Relaxed structures from a DFT study of the reaction O-H* + O-InMe2* → (O)2InMe* + CH4 (later ligand exchange; following O-H* + InMe3 → O-InMe2* + CH4; the grafted In is bonded to one O and one OH of the surface) on hydroxylated monoclinic HfO2(-111), with 2.3 terminal OH and 2.3 bridging OH per nm²

They can include metastable forms, forms that only their symmetry keeps from distorting, and reference structures, such as a clean host or a free molecule. Many lattices were held, and may come from another functional. Learned potentials proposed many of the starting structures, and made any amorphous part.

A slab (2 C, 17 H, 36 Hf, 1 In and 78 O atoms), relaxed in r2SCAN+rVV10 with the first 45 atoms held:
134
Lattice="11.8704 0 0 -4.9449 11.0328 0 0 0 27.5" pbc="T T F"
H 5.751 0.775 6.004
H 0.148 4.439 6
H 6.411 8.122 6.001
O 6.536 0.742 6.556
O 0.933 4.409 6.553
O 7.196 8.091 6.554
H 7.313 2.317 6.789
H 1.708 5.995 6.787
H -3.897 9.674 6.787
O 7.827 3.063 7.194
O 2.221 6.74 7.193
O -3.384 10.418 7.194
O 10.59 0.437 7.717
O 4.985 4.115 7.717
O -0.62 7.793 7.717
O 4.18 0.523 7.891
O -1.425 4.201 7.891
O 4.84 7.878 7.891
O 1.743 1.992 8.309
Hf 9.5 2.307 8.263
O 8.008 5.67 8.308
Hf 3.895 5.984 8.263
O 2.403 9.348 8.307
Hf -1.71 9.662 8.263
Hf 6.26 0.164 8.485
O 8.253 0.694 8.528
Hf 3.756 2.563 8.468
Hf 0.655 3.841 8.484
O 2.648 4.372 8.528
Hf -1.849 6.241 8.467
Hf 6.92 7.519 8.484
O -2.957 8.05 8.527
Hf 4.416 9.918 8.467
Hf 0.508 0.409 8.787
Hf 6.774 4.087 8.787
Hf 1.168 7.764 8.787
O 5.817 2.115 9.188
O 0.213 5.793 9.187
O 6.478 9.47 9.187
O -0.555 2.245 9.378
O 5.71 5.923 9.378
O 0.105 9.6 9.378
O 8.502 3.201 9.728
O 2.897 6.879 9.728
O -2.708 10.556 9.728
O 3.704 2.774 10.435
O -1.905 6.445 10.433
O 4.36 10.124 10.436
O 6.616 0.159 10.781
O 1.006 3.825 10.785
O 7.271 7.506 10.781
O 0.205 0.298 10.938
O 6.472 3.973 10.94
O 0.866 7.655 10.938
Hf 5.49 1.978 11.291
Hf -0.113 5.656 11.292
Hf 6.152 9.334 11.291
Hf -0.271 2.276 11.542
Hf 5.995 5.957 11.542
Hf 0.395 9.638 11.539
O 4.222 0.414 11.591
O -1.383 4.089 11.613
O 4.884 7.77 11.612
O 9.616 1.683 11.678
Hf 8.511 3.496 11.75
O 4.021 5.36 11.687
O -1.581 9.038 11.685
Hf 2.904 7.182 11.76
Hf -2.695 10.851 11.757
Hf 8.356 0.111 11.99
Hf 2.754 3.794 11.984
Hf -2.851 7.474 11.981
O 1.769 1.796 12.35
O 8.033 5.475 12.348
O 2.422 9.161 12.352
O 7.228 1.949 12.527
O 1.632 5.629 12.498
O -3.974 9.305 12.501
O -1.064 6.68 12.835
O 5.207 10.363 12.84
O 4.546 2.981 12.852
O -0.284 2.524 13.572
O 5.988 6.223 13.57
O 0.387 9.949 13.563
O 8.804 3.529 13.914
O 3.196 7.206 13.921
O -2.404 10.879 13.925
O 2.422 3.662 14.075
O -3.183 7.336 14.076
O 3.095 11.031 14.096
Hf 1.474 1.679 14.503
Hf 7.733 5.375 14.503
Hf 2.102 9.063 14.543
O -0.014 5.066 14.724
O 6.252 8.752 14.726
Hf 7.596 1.952 14.774
Hf 4.488 3.222 14.812
Hf 1.984 5.609 14.783
Hf -1.117 6.885 14.8
Hf -3.618 9.289 14.791
Hf 5.157 10.562 14.803
O 5.621 1.42 14.868
O 0.239 0.096 15.003
Hf -1.252 3.474 15.029
O 6.506 3.79 14.971
Hf 5 7.153 15.029
O 0.89 7.433 14.962
Hf -0.572 10.805 15.074
O 9.656 1.575 15.415
O 4.054 5.248 15.402
O -1.562 8.912 15.398
O 3.256 1.676 15.553
O -2.342 5.338 15.568
O 3.927 9.02 15.573
O 1.059 9.997 16.046
O 0.419 2.72 16.09
O 6.681 6.401 16.089
H 0.936 3.475 16.486
H 7.195 7.159 16.486
O 1.69 5.027 16.717
O 7.951 8.695 16.72
O 7.466 1.602 16.857
H 8.387 1.594 17.152
H 2.488 4.981 17.254
H -3.128 8.645 17.264
H 4.119 1.343 17.805
In 1.543 10.949 17.904
H 4.061 9.963 18.119
H -1.146 10.708 18.321
C 4.482 0.525 18.43
C 3.246 10.035 18.841
H 2.998 9.025 19.174
H 4.433 0.848 19.472
H 3.577 10.613 19.705

A slab (2 C, 17 H, 36 Hf, 1 In and 78 O atoms), relaxed in r2SCAN+rVV10 with the first 45 atoms held:
134
Lattice="11.8704 0 0 -4.9449 11.0328 0 0 0 27.5" pbc="T T F"
H 5.751 0.775 6.004
H 0.148 4.439 6
H 6.411 8.122 6.001
O 6.536 0.742 6.556
O 0.933 4.409 6.553
O 7.196 8.091 6.554
H 7.313 2.317 6.789
H 1.708 5.995 6.787
H -3.897 9.674 6.787
O 7.827 3.063 7.194
O 2.221 6.74 7.193
O -3.384 10.418 7.194
O 10.59 0.437 7.717
O 4.985 4.115 7.717
O -0.62 7.793 7.717
O 4.18 0.523 7.891
O -1.425 4.201 7.891
O 4.84 7.878 7.891
O 1.743 1.992 8.309
Hf 9.5 2.307 8.263
O 8.008 5.67 8.308
Hf 3.895 5.984 8.263
O 2.403 9.348 8.307
Hf -1.71 9.662 8.263
Hf 6.26 0.164 8.485
O 8.253 0.694 8.528
Hf 3.756 2.563 8.468
Hf 0.655 3.841 8.484
O 2.648 4.372 8.528
Hf -1.849 6.241 8.467
Hf 6.92 7.519 8.484
O -2.957 8.05 8.527
Hf 4.416 9.918 8.467
Hf 0.508 0.409 8.787
Hf 6.774 4.087 8.787
Hf 1.168 7.764 8.787
O 5.817 2.115 9.188
O 0.213 5.793 9.187
O 6.478 9.47 9.187
O -0.555 2.245 9.378
O 5.71 5.923 9.378
O 0.105 9.6 9.378
O 8.502 3.201 9.728
O 2.897 6.879 9.728
O -2.708 10.556 9.728
O 3.704 2.774 10.435
O -1.905 6.445 10.433
O 4.36 10.125 10.436
O 6.616 0.159 10.782
O 1.006 3.825 10.785
O 7.271 7.507 10.78
O 0.205 0.298 10.938
O 6.472 3.973 10.94
O 0.866 7.655 10.938
Hf 5.49 1.979 11.29
Hf -0.113 5.657 11.292
Hf 6.152 9.334 11.292
Hf -0.271 2.276 11.542
Hf 5.995 5.957 11.542
Hf 0.395 9.638 11.541
O 4.222 0.414 11.591
O -1.382 4.09 11.613
O 4.884 7.77 11.612
O 9.616 1.683 11.68
Hf 8.511 3.497 11.749
O 4.021 5.36 11.688
O -1.581 9.039 11.685
Hf 2.903 7.182 11.76
Hf -2.695 10.851 11.757
Hf 8.356 0.11 11.991
Hf 2.754 3.794 11.984
Hf -2.851 7.475 11.981
O 1.769 1.796 12.35
O 8.033 5.475 12.347
O 2.421 9.162 12.353
O 7.228 1.95 12.527
O 1.631 5.629 12.498
O -3.974 9.305 12.501
O -1.063 6.68 12.836
O 5.206 10.363 12.841
O 4.546 2.98 12.852
O -0.283 2.525 13.572
O 5.989 6.224 13.569
O 0.387 9.95 13.564
O 8.805 3.53 13.913
O 3.195 7.206 13.921
O -2.405 10.879 13.924
O 2.423 3.662 14.075
O -3.183 7.336 14.076
O 3.094 11.031 14.098
Hf 1.475 1.679 14.503
Hf 7.733 5.376 14.502
Hf 2.1 9.065 14.545
O -0.013 5.067 14.726
O 6.252 8.752 14.728
Hf 7.597 1.955 14.771
Hf 4.488 3.221 14.812
Hf 1.984 5.61 14.784
Hf -1.117 6.887 14.8
Hf -3.618 9.289 14.791
Hf 5.157 10.563 14.806
O 5.622 1.422 14.869
O 0.239 0.096 15.004
Hf -1.251 3.475 15.029
O 6.506 3.792 14.967
Hf 5 7.153 15.027
O 0.89 7.434 14.966
Hf -0.574 10.808 15.075
O 9.657 1.576 15.415
O 4.055 5.248 15.402
O -1.562 8.913 15.399
O 3.258 1.675 15.553
O -2.342 5.338 15.568
O 3.926 9.02 15.576
O 1.057 10 16.049
O 0.419 2.72 16.091
O 6.681 6.4 16.088
H 0.936 3.474 16.487
H 7.195 7.159 16.485
O 1.691 5.029 16.719
O 7.952 8.694 16.72
O 7.465 1.616 16.854
H 8.385 1.599 17.151
H 2.487 4.984 17.257
H -3.126 8.643 17.263
In 1.514 10.983 17.9
H 4.253 1.614 18.041
H -1.248 10.967 17.994
H 3.676 9.394 18.118
C 4.459 0.608 18.405
C 3.202 10.055 18.846
H 3.926 10.808 19.166
H 4.33 0.598 19.49
H 2.903 9.473 19.719

A slab (2 C, 17 H, 36 Hf, 1 In and 78 O atoms), relaxed in r2SCAN+rVV10 with the first 45 atoms held:
134
Lattice="11.8704 0 0 -4.9449 11.0328 0 0 0 27.5" pbc="T T F"
H 5.751 0.775 6.004
H 0.148 4.439 6
H 6.411 8.122 6.001
O 6.536 0.742 6.556
O 0.933 4.409 6.553
O 7.196 8.091 6.554
H 7.313 2.317 6.789
H 1.708 5.995 6.787
H -3.897 9.674 6.787
O 7.827 3.063 7.194
O 2.221 6.74 7.193
O -3.384 10.418 7.194
O 10.59 0.437 7.717
O 4.985 4.115 7.717
O -0.62 7.793 7.717
O 4.18 0.523 7.891
O -1.425 4.201 7.891
O 4.84 7.878 7.891
O 1.743 1.992 8.309
Hf 9.5 2.307 8.263
O 8.008 5.67 8.308
Hf 3.895 5.984 8.263
O 2.403 9.348 8.307
Hf -1.71 9.662 8.263
Hf 6.26 0.164 8.485
O 8.253 0.694 8.528
Hf 3.756 2.563 8.468
Hf 0.655 3.841 8.484
O 2.648 4.372 8.528
Hf -1.849 6.241 8.467
Hf 6.92 7.519 8.484
O -2.957 8.05 8.527
Hf 4.416 9.918 8.467
Hf 0.508 0.409 8.787
Hf 6.774 4.087 8.787
Hf 1.168 7.764 8.787
O 5.817 2.116 9.188
O 0.213 5.793 9.187
O 6.478 9.47 9.187
O -0.556 2.245 9.378
O 5.71 5.923 9.378
O 0.104 9.6 9.378
O 8.502 3.201 9.728
O 2.897 6.879 9.728
O -2.708 10.556 9.728
O 3.699 2.767 10.434
O -1.906 6.447 10.436
O 4.364 10.128 10.435
O 6.611 0.148 10.785
O 1.005 3.829 10.781
O 7.276 7.514 10.782
O 0.206 0.295 10.94
O 6.471 3.978 10.938
O 0.865 7.653 10.938
Hf 5.492 1.979 11.292
Hf -0.113 5.657 11.292
Hf 6.15 9.333 11.29
Hf -0.271 2.279 11.541
Hf 5.999 5.96 11.54
Hf 0.389 9.631 11.542
O 4.223 0.412 11.614
O -1.382 4.092 11.611
O 4.882 7.769 11.591
O 9.626 1.682 11.687
O 4.023 5.361 11.684
O -1.594 9.038 11.679
Hf -2.7 10.851 11.749
Hf 8.508 3.504 11.76
Hf 2.91 7.173 11.756
Hf 8.359 0.116 11.984
Hf 2.753 3.797 11.981
Hf -2.854 7.466 11.991
O 1.767 1.797 12.348
O 8.027 5.484 12.353
O 2.429 9.151 12.35
O 7.236 1.951 12.498
O 1.631 5.627 12.501
O -3.983 9.305 12.527
O 4.542 3.004 12.836
O -1.059 6.686 12.841
O 5.206 10.335 12.852
O -0.277 2.546 13.569
O 5.991 6.271 13.563
O 0.376 9.88 13.573
O 8.8 3.528 13.921
O 3.199 7.202 13.924
O -2.406 10.884 13.914
O 2.422 3.658 14.076
O -3.171 7.353 14.097
O 3.083 11.017 14.075
Hf 1.467 1.698 14.502
Hf 7.705 5.387 14.544
Hf 2.134 9.034 14.504
O 5.591 1.389 14.725
O -0.014 5.074 14.728
Hf 7.589 1.932 14.784
Hf 4.488 3.208 14.8
Hf 1.987 5.611 14.791
Hf -1.109 6.885 14.805
Hf -3.614 9.309 14.772
Hf 5.147 10.576 14.812
O 6.282 8.776 14.867
O 0.24 0.113 14.968
Hf -1.266 3.475 15.027
O 6.496 3.756 14.967
O 0.899 7.451 15.004
Hf -0.592 10.83 15.029
Hf 5.031 7.129 15.073
O 9.659 1.571 15.403
O 4.042 5.235 15.398
O -1.555 8.931 15.416
O 3.262 1.66 15.568
O -2.339 5.342 15.574
O 3.917 9.03 15.553
O 6.661 6.321 16.047
O 0.416 2.723 16.088
O 1.078 10.075 16.091
H 0.929 3.481 16.485
H 1.596 10.829 16.487
O 7.295 1.349 16.719
O 1.687 5.017 16.721
O -3.749 8.964 16.856
H -2.83 8.951 17.156
H 8.092 1.305 17.257
H 2.48 4.965 17.263
In 7.115 7.296 17.898
H 4.352 7.307 17.959
H -2.54 5.777 18.075
H 4.926 8.976 18.097
C 5.117 7.95 18.413
C 8.807 6.361 18.833
H -2.385 7.115 19.24
H 4.973 7.887 19.494
H 8.501 5.701 19.646

A slab (2 C, 17 H, 36 Hf, 1 In and 78 O atoms), relaxed in r2SCAN+rVV10 with the first 45 atoms held:
134
Lattice="11.8704 0 0 -4.9449 11.0328 0 0 0 27.5" pbc="T T F"
H 5.751 0.775 6.004
H 0.148 4.439 6
H 6.411 8.122 6.001
O 6.536 0.742 6.556
O 0.933 4.409 6.553
O 7.196 8.091 6.554
H 7.313 2.317 6.789
H 1.708 5.995 6.787
H -3.897 9.674 6.787
O 7.827 3.063 7.194
O 2.221 6.74 7.193
O -3.384 10.418 7.194
O 10.59 0.437 7.717
O 4.985 4.115 7.717
O -0.62 7.793 7.717
O 4.18 0.523 7.891
O -1.425 4.201 7.891
O 4.84 7.878 7.891
O 1.743 1.992 8.309
Hf 9.5 2.307 8.263
O 8.008 5.67 8.308
Hf 3.895 5.984 8.263
O 2.403 9.348 8.307
Hf -1.71 9.662 8.263
Hf 6.26 0.164 8.485
O 8.253 0.694 8.528
Hf 3.756 2.563 8.468
Hf 0.655 3.841 8.484
O 2.648 4.372 8.528
Hf -1.849 6.241 8.467
Hf 6.92 7.519 8.484
O -2.957 8.05 8.527
Hf 4.416 9.918 8.467
Hf 0.508 0.409 8.787
Hf 6.774 4.087 8.787
Hf 1.168 7.764 8.787
O 5.817 2.116 9.188
O 0.213 5.793 9.187
O 6.478 9.47 9.187
O -0.556 2.245 9.378
O 5.71 5.923 9.378
O 0.104 9.6 9.378
O 8.502 3.201 9.728
O 2.897 6.879 9.728
O -2.708 10.556 9.728
O 3.698 2.766 10.435
O -1.905 6.448 10.436
O 4.361 10.123 10.433
O 6.609 0.147 10.783
O 1.006 3.83 10.782
O 7.277 7.513 10.784
O 0.207 0.297 10.937
O 6.471 3.976 10.938
O 0.865 7.652 10.939
Hf 5.491 1.979 11.293
Hf -0.113 5.657 11.293
Hf 6.151 9.333 11.289
Hf -0.271 2.28 11.541
Hf 6 5.958 11.541
Hf 0.389 9.63 11.547
O 4.224 0.411 11.615
O -1.382 4.092 11.613
O 4.885 7.769 11.6
O 9.624 1.683 11.681
O 4.022 5.36 11.68
O -1.592 9.038 11.682
Hf -2.698 10.855 11.746
Hf 8.508 3.502 11.76
Hf 2.911 7.172 11.758
Hf 8.356 0.117 11.979
Hf 2.754 3.797 11.983
Hf -2.853 7.465 11.993
O 1.767 1.799 12.348
O 8.028 5.482 12.353
O 2.427 9.15 12.352
O 7.234 1.948 12.499
O 1.633 5.628 12.504
O -3.977 9.312 12.521
O 4.545 3.004 12.84
O -1.061 6.682 12.843
O 5.205 10.35 12.836
O -0.278 2.542 13.569
O 5.986 6.242 13.566
O 0.379 9.882 13.579
O 8.795 3.52 13.918
O 3.205 7.205 13.928
O -2.41 10.891 13.916
O 2.423 3.656 14.078
O -3.187 7.345 14.098
O 3.083 11.011 14.074
Hf 1.467 1.7 14.504
Hf 7.706 5.38 14.54
Hf 2.134 9.03 14.508
O 5.588 1.381 14.731
O -0.007 5.067 14.735
Hf 7.586 1.927 14.788
Hf 4.488 3.207 14.806
Hf 1.991 5.61 14.797
Hf -1.111 6.879 14.808
O 6.274 8.775 14.801
Hf -3.593 9.316 14.761
Hf 5.143 10.572 14.793
O 0.234 0.116 14.981
Hf -1.267 3.473 15.025
O 6.497 3.753 14.987
O 0.902 7.446 15.008
Hf -0.595 10.82 15.044
Hf 5.047 7.134 15.069
O 9.657 1.567 15.401
O 4.052 5.236 15.401
O -1.567 8.903 15.368
O 3.261 1.659 15.571
O -2.341 5.33 15.56
O 3.924 9.03 15.568
O 0.411 2.716 16.094
O 6.696 6.368 16.056
O 1.077 10.068 16.096
H 0.927 3.475 16.488
H 1.593 10.824 16.492
O 7.297 1.336 16.721
O 1.699 4.999 16.721
O -3.796 9.241 16.865
H -4.435 9.903 17.153
H 8.094 1.287 17.257
H 2.494 4.95 17.26
H 4.934 8.561 17.84
In 7.403 7.34 17.852
H -1.794 7.044 18.115
H 9.314 5.44 18.182
C -2.629 6.471 18.526
C 5.497 8.022 18.609
H 4.893 7.172 18.94
H 5.626 8.693 19.461
H -2.562 6.498 19.615

A slab (2 C, 17 H, 36 Hf, 1 In and 78 O atoms), relaxed in r2SCAN+rVV10 with the first 45 atoms held:
134
Lattice="11.8704 0 0 -4.9449 11.0328 0 0 0 27.5" pbc="T T F"
H 5.751 0.775 6.004
H 0.148 4.439 6
H 6.411 8.122 6.001
O 6.536 0.742 6.556
O 0.933 4.409 6.553
O 7.196 8.091 6.554
H 7.313 2.317 6.789
H 1.708 5.995 6.787
H -3.897 9.674 6.787
O 7.827 3.063 7.194
O 2.221 6.74 7.193
O -3.384 10.418 7.194
O 10.59 0.437 7.717
O 4.985 4.115 7.717
O -0.62 7.793 7.717
O 4.18 0.523 7.891
O -1.425 4.201 7.891
O 4.84 7.878 7.891
O 1.743 1.992 8.309
Hf 9.5 2.307 8.263
O 8.008 5.67 8.308
Hf 3.895 5.984 8.263
O 2.403 9.348 8.307
Hf -1.71 9.662 8.263
Hf 6.26 0.164 8.485
O 8.253 0.694 8.528
Hf 3.756 2.563 8.468
Hf 0.655 3.841 8.484
O 2.648 4.372 8.528
Hf -1.849 6.241 8.467
Hf 6.92 7.519 8.484
O -2.957 8.05 8.527
Hf 4.416 9.918 8.467
Hf 0.508 0.409 8.787
Hf 6.774 4.087 8.787
Hf 1.168 7.764 8.787
O 5.817 2.116 9.188
O 0.213 5.793 9.187
O 6.478 9.47 9.187
O -0.556 2.245 9.378
O 5.71 5.923 9.378
O 0.104 9.6 9.378
O 8.502 3.201 9.728
O 2.897 6.879 9.728
O -2.708 10.556 9.728
O 3.699 2.76 10.436
O -1.911 6.437 10.433
O 4.361 10.132 10.433
O 6.617 0.161 10.791
O 1.005 3.825 10.781
O 7.266 7.5 10.773
O 0.202 0.303 10.928
O 6.468 3.972 10.933
O 0.869 7.65 10.942
Hf 5.493 1.981 11.296
Hf -0.12 5.661 11.293
Hf 6.153 9.33 11.289
Hf -0.264 2.271 11.532
Hf 5.99 5.955 11.532
Hf 0.398 9.636 11.542
O 4.229 0.412 11.62
O -1.373 4.086 11.632
O 4.879 7.765 11.604
O 9.628 1.693 11.691
O 4.008 5.353 11.673
O -1.575 9.038 11.677
Hf 8.516 3.508 11.751
Hf 2.907 7.165 11.759
Hf -2.7 10.842 11.754
Hf 8.366 0.12 11.987
Hf 2.747 3.786 11.985
Hf -2.86 7.489 11.98
O 8.016 5.478 12.338
O 2.444 9.147 12.346
O 1.761 1.788 12.351
O 7.254 1.975 12.518
O 1.615 5.615 12.522
O -3.973 9.312 12.466
O 4.536 3.001 12.839
O -1.07 6.679 12.833
O 5.213 10.366 12.834
O -0.278 2.488 13.588
O 5.961 6.211 13.563
O 0.413 9.903 13.564
O 3.195 7.189 13.928
O -2.412 10.88 13.934
O 8.838 3.607 13.987
O 2.395 3.635 14.079
O -3.199 7.357 14.058
O 3.091 11.014 14.08
Hf 1.493 1.651 14.515
Hf 7.679 5.392 14.496
Hf 2.139 9.029 14.5
O 5.603 1.386 14.733
O 6.24 8.736 14.72
Hf 7.587 1.935 14.797
Hf 4.485 3.204 14.802
O -0.099 5.067 14.796
Hf 1.963 5.592 14.79
Hf -1.12 6.93 14.795
Hf 5.154 10.545 14.799
Hf -3.633 9.273 14.888
O 0.233 0.086 15.027
Hf -1.225 3.39 15.032
O 6.495 3.751 14.961
O 0.906 7.434 14.987
Hf -0.589 10.814 15.027
Hf 5.02 7.125 15.073
O -1.474 8.91 15.326
O 9.654 1.554 15.412
O 4.012 5.216 15.39
O 3.277 1.656 15.577
O 3.92 9.019 15.569
O -2.482 5.601 15.792
O 0.444 2.686 16.11
O 6.624 6.297 16.051
O 1.09 10.06 16.093
H 0.95 3.456 16.497
H 1.602 10.815 16.486
O 7.301 1.359 16.732
O 1.677 4.998 16.725
O -3.73 8.771 16.762
H 2.491 4.934 17.234
H 8.108 1.289 17.252
In 8.165 6.863 17.374
H 3.713 7.593 17.849
H 5.392 8.157 18.047
H 4.994 6.425 18.304
C 4.64 7.451 18.41
H 8.005 4.83 19.097
C 8.495 5.8 19.185
H -2.304 5.657 19.325
H 4.437 7.661 19.461
H 8.084 6.347 20.034

A slab (2 C, 17 H, 36 Hf, 1 In and 78 O atoms), relaxed in r2SCAN+rVV10 with the first 45 atoms held:
134
Lattice="11.8704 0 0 -4.9449 11.0328 0 0 0 27.5" pbc="T T F"
H 5.751 0.775 6.004
H 0.148 4.439 6
H 6.411 8.122 6.001
O 6.536 0.742 6.556
O 0.933 4.409 6.553
O 7.196 8.091 6.554
H 7.313 2.317 6.789
H 1.708 5.995 6.787
H -3.897 9.674 6.787
O 7.827 3.063 7.194
O 2.221 6.74 7.193
O -3.384 10.418 7.194
O 10.59 0.437 7.717
O 4.985 4.115 7.717
O -0.62 7.793 7.717
O 4.18 0.523 7.891
O -1.425 4.201 7.891
O 4.84 7.878 7.891
O 1.743 1.992 8.309
Hf 9.5 2.307 8.263
O 8.008 5.67 8.308
Hf 3.895 5.984 8.263
O 2.403 9.348 8.307
Hf -1.71 9.662 8.263
Hf 6.26 0.164 8.485
O 8.253 0.694 8.528
Hf 3.756 2.563 8.468
Hf 0.655 3.841 8.484
O 2.648 4.372 8.528
Hf -1.849 6.241 8.467
Hf 6.92 7.519 8.484
O -2.957 8.05 8.527
Hf 4.416 9.918 8.467
Hf 0.508 0.409 8.787
Hf 6.774 4.087 8.787
Hf 1.168 7.764 8.787
O 5.817 2.116 9.188
O 0.213 5.793 9.187
O 6.478 9.47 9.187
O -0.556 2.245 9.378
O 5.71 5.923 9.378
O 0.104 9.6 9.378
O 8.502 3.201 9.728
O 2.897 6.879 9.728
O -2.708 10.556 9.728
O 3.699 2.766 10.434
O -1.906 6.447 10.435
O 4.364 10.129 10.435
O 6.611 0.147 10.785
O 1.005 3.829 10.781
O 7.276 7.514 10.782
O 0.206 0.295 10.94
O 6.471 3.977 10.938
O 0.865 7.653 10.938
Hf 5.491 1.979 11.293
Hf -0.113 5.657 11.292
Hf 6.15 9.334 11.29
Hf -0.27 2.279 11.542
Hf 6 5.96 11.54
Hf 0.389 9.63 11.542
O 4.223 0.411 11.613
O -1.382 4.092 11.611
O 4.882 7.769 11.592
O 9.625 1.682 11.685
O 4.023 5.361 11.683
O -1.595 9.038 11.677
Hf -2.7 10.851 11.749
Hf 8.508 3.503 11.76
Hf 2.91 7.173 11.756
Hf 8.359 0.116 11.984
Hf 2.753 3.797 11.981
Hf -2.854 7.466 11.99
O 1.767 1.797 12.348
O 8.026 5.483 12.353
O 2.428 9.151 12.351
O 7.236 1.95 12.498
O 1.631 5.627 12.501
O -3.983 9.305 12.526
O 4.542 3.003 12.836
O -1.059 6.686 12.84
O 5.206 10.336 12.852
O -0.277 2.545 13.57
O 5.991 6.269 13.564
O 0.376 9.878 13.573
O 8.799 3.527 13.922
O 3.2 7.202 13.925
O -2.407 10.883 13.914
O 2.422 3.658 14.076
O -3.172 7.353 14.097
O 3.083 11.016 14.076
Hf 1.467 1.697 14.503
Hf 7.707 5.385 14.544
Hf 2.134 9.034 14.504
O 5.591 1.388 14.724
O -0.014 5.074 14.726
Hf 7.588 1.932 14.785
Hf 4.487 3.208 14.801
Hf 1.986 5.611 14.792
Hf -1.109 6.885 14.804
Hf -3.616 9.308 14.774
Hf 5.147 10.577 14.812
O 6.28 8.775 14.863
O 0.24 0.112 14.968
Hf -1.266 3.475 15.028
O 6.495 3.755 14.966
O 0.899 7.45 15.002
Hf -0.593 10.829 15.029
Hf 5.033 7.126 15.073
O 9.659 1.57 15.402
O 4.043 5.234 15.398
O -1.555 8.93 15.415
O 3.262 1.66 15.568
O -2.339 5.342 15.573
O 3.917 9.03 15.556
O 6.664 6.322 16.048
O 0.415 2.722 16.088
O 1.078 10.075 16.092
H 0.928 3.479 16.487
H 1.594 10.827 16.49
O 7.296 1.352 16.72
O 1.684 5.018 16.722
O -3.749 8.963 16.857
H -2.829 8.955 17.155
H 8.091 1.308 17.259
H 2.473 4.971 17.269
H 4.744 8.628 17.812
In 7.157 7.27 17.908
H -2.203 6.25 18.084
H 4.495 6.985 18.435
C 5.154 7.859 18.47
C 8.885 6.388 18.831
H 8.639 5.412 19.253
H 5.134 8.245 19.491
H -2.611 7.026 19.634

A slab (1 C, 13 H, 36 Hf, 1 In and 78 O atoms), relaxed in r2SCAN+rVV10 with the first 45 atoms held:
129
Lattice="11.8704 0 0 -4.9449 11.0328 0 0 0 27.5" pbc="T T F"
H 5.751 0.775 6.004
H 0.148 4.439 6
H 6.411 8.122 6.001
O 6.536 0.742 6.556
O 0.933 4.409 6.553
O 7.196 8.091 6.554
H 7.313 2.317 6.789
H 1.708 5.995 6.787
H -3.897 9.674 6.787
O 7.827 3.063 7.194
O 2.221 6.74 7.193
O -3.384 10.418 7.194
O 10.59 0.437 7.717
O 4.985 4.115 7.717
O -0.62 7.793 7.717
O 4.18 0.523 7.891
O -1.425 4.201 7.891
O 4.84 7.878 7.891
O 1.743 1.992 8.309
Hf 9.5 2.307 8.263
O 8.008 5.67 8.308
Hf 3.895 5.984 8.263
O 2.403 9.348 8.307
Hf -1.71 9.662 8.263
Hf 6.26 0.164 8.485
O 8.253 0.694 8.528
Hf 3.756 2.563 8.468
Hf 0.655 3.841 8.484
O 2.648 4.372 8.528
Hf -1.849 6.241 8.467
Hf 6.92 7.519 8.484
O -2.957 8.05 8.527
Hf 4.416 9.918 8.467
Hf 0.508 0.409 8.787
Hf 6.774 4.087 8.787
Hf 1.168 7.764 8.787
O 5.817 2.116 9.188
O 0.213 5.793 9.187
O 6.478 9.47 9.187
O -0.556 2.245 9.378
O 5.71 5.923 9.378
O 0.104 9.6 9.378
O 8.502 3.201 9.728
O 2.897 6.879 9.728
O -2.708 10.556 9.728
O 3.7 2.76 10.437
O -1.912 6.435 10.432
O 4.359 10.131 10.433
O 6.618 0.162 10.792
O 1.005 3.825 10.781
O 7.264 7.498 10.773
O 0.201 0.303 10.926
O 6.468 3.971 10.933
O 0.869 7.65 10.942
Hf 5.493 1.981 11.298
Hf -0.122 5.66 11.293
Hf 6.151 9.33 11.29
Hf -0.264 2.27 11.529
Hf 5.99 5.953 11.531
Hf 0.399 9.635 11.544
O 4.231 0.412 11.622
O -1.373 4.085 11.633
O 4.88 7.764 11.611
O 9.627 1.694 11.69
O 4.007 5.353 11.672
O -1.574 9.038 11.675
Hf 8.516 3.509 11.752
Hf 2.905 7.166 11.76
Hf -2.699 10.842 11.752
Hf 8.365 0.119 11.99
Hf 2.747 3.786 11.985
Hf -2.86 7.488 11.978
O 1.762 1.788 12.348
O 8.015 5.476 12.342
O 2.443 9.147 12.348
O 7.256 1.976 12.523
O 1.613 5.614 12.522
O -3.972 9.313 12.459
O 4.537 3.003 12.842
O -1.071 6.68 12.832
O 5.211 10.369 12.833
O -0.278 2.482 13.585
O 5.961 6.199 13.564
O 0.414 9.9 13.566
O 3.187 7.189 13.926
O -2.412 10.879 13.931
O 8.837 3.613 13.995
O 2.393 3.633 14.079
O -3.204 7.356 14.054
O 3.091 11.007 14.085
Hf 1.495 1.648 14.511
Hf 7.675 5.396 14.506
Hf 2.137 9.026 14.507
O 5.603 1.386 14.732
O 6.238 8.735 14.698
Hf 7.586 1.935 14.801
Hf 4.485 3.203 14.805
O -0.111 5.064 14.794
Hf 1.958 5.589 14.791
Hf -1.124 6.93 14.795
Hf 5.153 10.539 14.8
Hf -3.635 9.275 14.88
O 0.23 0.085 15.019
Hf -1.221 3.378 15.028
O 6.494 3.752 14.973
O 0.902 7.431 14.989
Hf -0.589 10.813 15.028
Hf 5.016 7.127 15.057
O -1.477 8.909 15.322
O 9.651 1.549 15.41
O 4.003 5.219 15.39
O 3.278 1.653 15.577
O 3.924 9.005 15.584
O -2.497 5.622 15.808
O 0.447 2.679 16.104
O 6.603 6.311 16.067
O 1.087 10.06 16.093
H 0.951 3.453 16.491
H 1.599 10.814 16.492
O 7.298 1.354 16.733
O 1.661 4.98 16.72
O -3.739 8.788 16.753
H 2.463 4.922 17.247
H 8.101 1.284 17.258
In 8.16 6.882 17.377
H 7.945 4.967 19.242
C 8.489 5.913 19.242
H -2.316 5.72 19.361
H 8.14 6.539 20.062
